DFT results

At the DFT (PBE) level, Sc4MnRu6Ge6 (scandium manganese ruthenium germanide) (Im-3m, cubic) shows a maximum local spin moment of 2.640 μ_B. At the DFT (PBE) level, KCr4Sb12 (potassium chromium antimonide) (Im-3, cubic) shows a maximum local spin moment of 2.740 μ_B. According to DFT (PBE), Mo3Mn3B8 (molybdenum manganese boride) (Pmm2, orthorhombic) has a maximum local spin moment of 1.970 μ_B. At the DFT (PBE) level, LiMn4O8 (R-3m) shows a maximum local spin moment of 2.705 μ_B. According to DFT (PBEsol), cubic FeF3 (Pm-3m, cubic) (+1.6% (001) biaxial strain, out-of-plane dimension fixed) has a maximum local spin moment of 3.937 μ_B, an E_strain of 5.265 meV/atom and an average in-plane stress (tensile positive) of 3.708 GPa. Experiment gives unstrained FeF3 (pyrochlore, Fd-3m) an ordered moment of 3.32 μB (for Fe, neutron diffraction). At the HSE06 hybrid DFT level, KBiRu2O6 (potassium bismuth ruthenium oxide) (Imm2, orthorhombic) shows a maximum local spin moment of 1.427 μ_B. At the r2SCAN meta-GGA level, RbFeTi3O8 (rubidium iron titanium oxide) (Cm, monoclinic) shows a maximum local spin moment of 4.100 μ_B. According to LAK, SbFeO3 (R3m, rhombohedral) ([1-100] axis strained by +4.5%, remaining dimensions unchanged) has a maximum local spin moment of 4.220 μ_B.